| Crystal | Space group | Case | Theory | Remark | Result | experiment |
|---|---|---|---|---|---|---|
| CaAl2SiS6 | Cmce | - | DFT-PBEsol | - | shear elastic modulus 21 GPa; E 53 GPa | - |
| Ag3Al5Se9 | P21/c | - | r²SCAN+rVV10 | - | formation energy from the elements -0.8 eV per atom | - |
| alpha-sodium metavanadate | - | - | r²SCAN+rVV10 | - | net magnetization 0.0 Bohr magnetons per atom | - |
| V₄PbO₉ | P4/n, tetragonal | - | harmonic phonons (r²SCAN+U, with PBEsol+U's Born charges) | - | r2SCAN+U frequency of the lowest zone-center optical mode (imaginary reported as negative) 67 cm-1; ω_max(Γ) (r2SCAN+U, no LO-TO splitting) 1014 cm-1; r2SCAN+U frequency of the lowest cell-doubling zone-boundary phonon (imaginary modes listed as negative) 31 cm-1; r2SCAN+U most negative phonon frequency (0 if no imaginary modes) 0 cm-1; phonon ω_max (r2SCAN+U) 1056 cm-1; ⟨ωph⟩ (r2SCAN+U) 385 cm-1 | - |
| Fe₂Li₂KRb₃F₁₂ | P4/nmm, tetragonal | - | DFT (r2SCAN) | - | atomic volume 14 A^3/atom | - |
| IrTa₄Si₃ | I4/mcm, tetragonal | - | DFT-PBEsol | - | atomic volume 15 A^3/atom | - |
| RhCo₂S₄ | Imma, orthorhombic | - | DFT (r2SCAN) | - | shear elastic modulus 57 GPa; E 146 GPa | - |
| Lu₂O₄ | P3̄m1, trigonal | - | hybrid DFT (HSE06) | - | calculated minimum direct energy gap 4.89 eV | - |
| Al4Ti3SnTa2Nb2O24 | Pm | gap: G0W0, wavelength: 193, period: 100, width: 30, height: 150 | r²SCAN with the gap of G0W0 from r²SCAN, with independent particles | - | Re(ñ) of the film at 193 nm 2.40; k_film(193 nm) 1.15 | - |
| CaI₂Cl₄ | Imma, orthorhombic | - | HSEsol | - | formation energy from the elements -1.1 eV per atom | - |
| SnBe₂GeP₄ | P222₁, orthorhombic | - | DFT (r2SCAN) | - | calculated density 3.70 g/cm^3; decomposition energy (negative if stable) 18 meV atom⁻¹; cohesive energy per atom 3.84 eV per atom | - |
| Dy2GeSe | C2/c | - | DFT (r2SCAN) | 4f moments left out | net magnetization 0.0 Bohr magnetons per atom | - |
| AlSiSe | R3̄m, rhombohedral | - | r²SCAN+D4 | - | decomposition energy (negative if stable) -21 meV atom⁻¹ | - |
| calcium copper titanate | Im3̄, cubic | - | r²SCAN+U with the gap of HSE06, with independent particles | - | k_film(193 nm) 1.52; Re(ñ) of the film at 193 nm 1.86 | - |
| BaSnGe | Pnma | no spin | DFT (r2SCAN) | - | atomic volume 35 A^3/atom | - |
| antimony telluride | C2/m, monoclinic | - | perturbation theory (r²SCAN) | - | high-frequency dielectric constant used as input to AMSET 27.8 | - |
| Zr₅N₄ | Cmmm, orthorhombic | - | DFT (r2SCAN) | - | formation energy from the elements -1.7 eV per atom | - |
| Fe7Ru2Si9 | P-3m1 | element: Fe | r²SCAN, contact part | - | Bhf at Fe (Fermi contact term) 0.00 T | - |
| CoMnB₂ | Pmc2₁, orthorhombic | - | DFT (r2SCAN) | - | calculated density 7.01 g/cm^3; decomposition energy (negative if stable) 63 meV atom⁻¹; cohesive energy per atom 5.40 eV per atom; total density of states (TDOS) at EF 0.39 per eV per atom | - |
| MoBa₂O₅ | I4cm, tetragonal | - | DFT (r2SCAN) | - | formation energy from the elements -2.7 eV per atom | - |
| Sn2O | R-3m | - | DFT (r2SCAN) | - | bulk modulus B0 33 GPa | - |
| silicon nitride | P2/m, monoclinic | - | DFT (r2SCAN) | - | shear elastic modulus 95 GPa; E 241 GPa | Si3N4 (phase not stated): shear modulus 123 GPa (ceramic, hot-pressed), Young's modulus 310 GPa (bulk ball) |
| RuTaP | F4̄3m, cubic | - | DFT (r2SCAN) | - | atomic volume 16 A^3/atom | - |
| KSbTe₂ (011̄2) surface | R3̄m, rhombohedral | - | r²SCAN+rVV10 | - | surface energy γ 0.3 J/m² | - |